Simulation summary

Cu diffusion along the (11-23)[1-100] symmetric tilt grain boundary in hcp Ru
functional: r²SCAN
remark: this method missed its lab check
E_m of the substitutional Cu–Ru vacancy pair along [1-100]: 1.23 eV
E_m of the substitutional Cu–Ru vacancy pair along [11-2-2]: 1.33 eV
migration energy of the Cu interstitial or interstitialcy along [1-100]: 0.50 eV
migration energy of the Cu interstitial or interstitialcy along [11-2-2]: 1.25 eV